Simulation summary

r2SCAN gives tetragonal Sc5IrZn4 [P4/mmm] a volume-normalised absorption cross-section of a small spherical particle in water over 400–700 nm of 19 μm²/μm³ and a volume-normalised absorption cross-section of a small spherical particle in water over 700–1350 nm of 8.0 μm²/μm³.
r2SCAN gives Mn2NiSi [F-43m] a volume-normalised absorption cross-section of a small spherical particle in water over 400–700 nm of 12 μm²/μm³ and a volume-normalised absorption cross-section of a small spherical particle in water over 700–1350 nm of 6.4 μm²/μm³.
r2SCAN predicts that Sr2ScIr4Sn3 [P-4m2] has a volume-normalised absorption cross-section of a small spherical particle in water over 400–700 nm of 16 μm²/μm³ and a volume-normalised absorption cross-section of a small spherical particle in water over 700–1350 nm of 6.0 μm²/μm³.
r2SCAN gives tetragonal CaRhSb2 [P4/nmm] a volume-normalised absorption cross-section of a small spherical particle in water over 400–700 nm of 24 μm²/μm³ and a volume-normalised absorption cross-section of a small spherical particle in water over 700–1350 nm of 4.7 μm²/μm³.
r2SCAN gives orthorhombic Ca6Si2Bi [Immm] a volume-normalised absorption cross-section of a small spherical particle in water over 400–700 nm of 14 μm²/μm³ and a volume-normalised absorption cross-section of a small spherical particle in water over 700–1350 nm of 4.5 μm²/μm³.
r2SCAN predicts that orthorhombic Ag4BrF3 [Cmmm] has a volume-normalised absorption cross-section of a small spherical particle in water over 400–700 nm of 4.1 μm²/μm³ and a volume-normalised absorption cross-section of a small spherical particle in water over 700–1350 nm of 0.27 μm²/μm³.
r2SCAN predicts that monoclinic Pd8AsP2 [C2/m] has a volume-normalised absorption cross-section of a small spherical particle in water over 400–700 nm of 18 μm²/μm³ and a volume-normalised absorption cross-section of a small spherical particle in water over 700–1350 nm of 5.4 μm²/μm³.
r2SCAN predicts that trigonal Co2RhIr2 [P-3m1] has a volume-normalised absorption cross-section of a small spherical particle in water over 400–700 nm of 8.3 μm²/μm³ and a volume-normalised absorption cross-section of a small spherical particle in water over 700–1350 nm of 1.9 μm²/μm³.
r2SCAN gives CuTe2 [Pa-3] a volume-normalised absorption cross-section of a small spherical particle in water over 400–700 nm of 19 μm²/μm³ and a volume-normalised absorption cross-section of a small spherical particle in water over 700–1350 nm of 7.6 μm²/μm³.
r2SCAN gives hexagonal Sc3Zr3PdTe2 [P-62m] a volume-normalised absorption cross-section of a small spherical particle in water over 400–700 nm of 16 μm²/μm³ and a volume-normalised absorption cross-section of a small spherical particle in water over 700–1350 nm of 4.2 μm²/μm³.
r2SCAN gives orthorhombic ZnPd2PtO6 [Cmmm] a volume-normalised absorption cross-section of a small spherical particle in water over 400–700 nm of 16 μm²/μm³ and a volume-normalised absorption cross-section of a small spherical particle in water over 700–1350 nm of 3.5 μm²/μm³.
r2SCAN predicts that monoclinic Hf2PtP [P21/m] has a volume-normalised absorption cross-section of a small spherical particle in water over 400–700 nm of 13 μm²/μm³ and a volume-normalised absorption cross-section of a small spherical particle in water over 700–1350 nm of 5.9 μm²/μm³.
r2SCAN gives orthorhombic Ti3Ta [Cmcm] a volume-normalised absorption cross-section of a small spherical particle in water over 400–700 nm of 12 μm²/μm³ and a volume-normalised absorption cross-section of a small spherical particle in water over 700–1350 nm of 4.7 μm²/μm³.
r2SCAN predicts that orthorhombic Ba3PtAg [Cmmm] has a volume-normalised absorption cross-section of a small spherical particle in water over 400–700 nm of 33 μm²/μm³ and a volume-normalised absorption cross-section of a small spherical particle in water over 700–1350 nm of 10 μm²/μm³.
r2SCAN predicts that CuZn13 [C2/m] has a volume-normalised absorption cross-section of a small spherical particle in water over 400–700 nm of 5.6 μm²/μm³ and a volume-normalised absorption cross-section of a small spherical particle in water over 700–1350 nm of 1.8 μm²/μm³.
r2SCAN predicts that NdCo2As2 [I4/mmm] has a volume-normalised absorption cross-section of a small spherical particle in water over 400–700 nm of 17 μm²/μm³ and a volume-normalised absorption cross-section of a small spherical particle in water over 700–1350 nm of 6.3 μm²/μm³.
r2SCAN predicts that tetragonal NbZnAl2 [P4/mmm] has a volume-normalised absorption cross-section of a small spherical particle in water over 400–700 nm of 16 μm²/μm³ and a volume-normalised absorption cross-section of a small spherical particle in water over 700–1350 nm of 7.3 μm²/μm³.
r2SCAN gives monoclinic Y2IrGe2 [C2/m] a volume-normalised absorption cross-section of a small spherical particle in water over 400–700 nm of 13 μm²/μm³ and a volume-normalised absorption cross-section of a small spherical particle in water over 700–1350 nm of 6.7 μm²/μm³.
r2SCAN gives Cu2Ag7 [I4/mmm] a volume-normalised absorption cross-section of a small spherical particle in water over 400–700 nm of 41 μm²/μm³ and a volume-normalised absorption cross-section of a small spherical particle in water over 700–1350 nm of 0.45 μm²/μm³.
r2SCAN gives tetragonal RuRhPt2 [I-4m2] a volume-normalised absorption cross-section of a small spherical particle in water over 400–700 nm of 6.7 μm²/μm³ and a volume-normalised absorption cross-section of a small spherical particle in water over 700–1350 nm of 1.5 μm²/μm³.
r2SCAN predicts that orthorhombic Mg8RuIn2 [Immm] has a volume-normalised absorption cross-section of a small spherical particle in water over 400–700 nm of 11 μm²/μm³ and a volume-normalised absorption cross-section of a small spherical particle in water over 700–1350 nm of 5.4 μm²/μm³.
r2SCAN predicts that CsCl-type TmAu has a volume-normalised absorption cross-section of a small spherical particle in water over 400–700 nm of 33 μm²/μm³ and a volume-normalised absorption cross-section of a small spherical particle in water over 700–1350 nm of 3.8 μm²/μm³.
r2SCAN predicts that tetragonal Ag2Ga2Bi [P4/mbm] has a volume-normalised absorption cross-section of a small spherical particle in water over 400–700 nm of 8.0 μm²/μm³ and a volume-normalised absorption cross-section of a small spherical particle in water over 700–1350 nm of 1.9 μm²/μm³.
r2SCAN predicts that monoclinic WNi2Pt6 [C2/m] has a volume-normalised absorption cross-section of a small spherical particle in water over 400–700 nm of 9.7 μm²/μm³ and a volume-normalised absorption cross-section of a small spherical particle in water over 700–1350 nm of 2.6 μm²/μm³.